Simulation summary

Task: estimate the RPBE//rev-vdW-DF2 result for Ru(cyclo[C(CHCH3)CHCHCHCH]) adsorbed on Ru/Si-terminated CsCl-type RuSi(110) (remark: the same calculation in rev-vdW-DF2 missed its lab check).
Answer: formation energy (against Ru(s), CH4(g) and H2(g)) 9.03 eV

Q: What does RPBE//rev-vdW-DF2 give for PF(ads) on Co(0001) (remark: the same calculation in rev-vdW-DF2 missed its lab check)?
A: The formation energy (against HF(g), PH3(g) and H2(g)) is -1.16 eV.

Task: estimate the optB88-vdW//rev-vdW-DF2 result for RhCl(CO) adsorbed on Rh(111) (remark: the same calculation in rev-vdW-DF2 missed its lab check).
Answer: formation energy (against Rh(s), CH4(g), H2O(g), HCl(g) and H2(g)) 0.25 eV

Task: estimate the RPBE//rev-vdW-DF2 result for Rh(C₂H₅)F₃ on Al/Rh-terminated RhAl(110) (remark: the same calculation in rev-vdW-DF2 missed its lab check).
Answer: formation energy (against Rh(s), CH4(g), HF(g) and H2(g)) 1.30 eV

Task: estimate the RPBE//rev-vdW-DF2 result for CH3CHC adsorbed on Ir(211) (remark: the same calculation in rev-vdW-DF2 missed its lab check).
Answer: formation energy (against CH4(g) and H2(g)) 2.70 eV

Task: estimate the RPBE//rev-vdW-DF2 result for Ni(CH₃N(CH₃)CH₂CHN(CH₃)CH₃)Cl₂ adsorbed on a (110)-oriented NiAl substrate with a mixed Al/Ni terminating layer (remark: the same calculation in rev-vdW-DF2 missed its lab check; some starts fell apart, so it may be short-lived).
Answer: formation energy (against Ni(s), CH4(g), NH3(g), HCl(g) and H2(g)) 7.17 eV

Task: estimate the r²SCAN result for a single F-for-O substitution in an amorphous oxide with cation composition In:Ga:Zn = 2:1:1 (O site originally coordinated by Zn (1.97 Å) and three In (2.16, 2.18, 2.26 Å), E_F at the CBM, referenced to ½F₂ and ½O₂) (remark: a learned potential made the glass; not checked against measurements; one site in one model).
Answer: formation energy (charge +1) -1.41 eV and formation energy (charge -1) 0.42 eV

Q: What does HISS give for near-interface oxygen vacancy in a-ZrO₂/a-Al₂O₃ (3.1 Å from interface 2 on the amorphous ZrO₂ side, bonded to 2 Zr atoms, E_F at the valence-band top of amorphous ZrO₂, relative to molecular O₂) (remark: one site in one model; not checked against measurements)?
A: The formation energy (charge +1) is 1.89 eV.

Task: estimate the rev-vdW-DF2 result for TiH(N(CH3)2)2Cl adsorbed on Al-terminated Al3Ti(110) (remark: this method missed its lab check).
Answer: formation energy (against Ti(s), CH4(g), NH3(g), HCl(g) and H2(g)) -0.98 eV

Q: What does r²SCAN+rVV10//rev-vdW-DF2 give for cyclo[C(CH(CH₂)₂)CHCC(CH₃)(O)CHCH] adsorbate on the (10-15) surface of ruthenium (remark: the same calculation in rev-vdW-DF2 missed its lab check)?
A: The formation energy (against CH4(g), H2O(g) and H2(g)) is 8.61 eV.

Q: What does HSE06 give for the F_O defect in amorphous InGaZnO₄ with a low mass density of 5.24 g cm⁻³ (E_F = E_C, μ = ½E(F₂) and ½E(O₂), site with original d(O–Ga) = 1.83 Å, d(O–Zn) = 1.98 Å, d(O–In) = 2.05 Å) (remark: a learned potential made the glass; not checked against measurements; one site in one model; includes a lasting rearrangement of the glass)?
A: The formation energy (charge -1) is -0.34 eV.

Q: What does DD-PBE0 give for a single N-for-O substitution in an amorphous oxide with cation composition In:Ga:Zn = 5:1:3 (O site, original bond lengths Zn–O 1.99 Å, In–O 2.08 Å, Zn–O 2.12 Å, In–O 2.19 Å, E_F at the CBM, referenced to ½N₂ and ½O₂) (remark: a learned potential made the glass; not checked against measurements, and a related check on crystals missed; one site in one model; may include the glass's own relaxation)?
A: The formation energy (charge +1) is 5.31 eV and the formation energy (charge -1) is 3.67 eV.

Q: What does r²SCAN+rVV10//rev-vdW-DF2 give for Si-terminated PtSi(011) slab (axes b < a < c) carrying adsorbed PH (remark: the same calculation in rev-vdW-DF2 missed its lab check)?
A: The formation energy (against PH3(g) and H2(g)) is -0.67 eV.

Task: estimate the r²SCAN+rVV10//rev-vdW-DF2 result for SiH₂N(CH₃)₂ on Si-terminated tetragonal MoSi₂(112) (remark: the same calculation in rev-vdW-DF2 missed its lab check).
Answer: formation energy (against CH4(g), NH3(g), SiH4(g) and H2(g)) -0.03 eV

Q: What does rev-vdW-DF2 give for cyclo[CH2CH2CHCHCH] adsorbed on Si-terminated MnP-type RhSi(011) (axes b < a < c) (remark: this method missed its lab check)?
A: The formation energy (against CH4(g) and H2(g)) is 4.00 eV.

Task: estimate the HSE06 result for an O vacancy in amorphous In-Ga-Zn oxide (In:Ga:Zn = 3:1:2) (mean over 4 sites with 3 In + 1 Zn around the O site, Fermi level at the conduction band minimum, against ½O2) (remark: a learned potential made the glass; not checked against measurements).
Answer: formation energy (charge +2) 2.26 eV